HSE06 run on diamond cubic silicon, substitutional Ga adjacent to C at an interstitial site, charge 0, spin 1/2, about C2v symmetry, nucleus: Si with 4 Si at 2.36 to 2.37 Å, 4.95 Å from the atom with the most spin, mean of 4 alike (remark: the isotropic part lacks core polarization) finished: smallest-magnitude principal value of the ²⁹Si hyperfine tensor = -4.56 MHz, ²⁹Si principal hyperfine coupling constant (intermediate in magnitude) = -4.73 MHz, ²⁹Si A-tensor eigenvalue of greatest magnitude = -5.27 MHz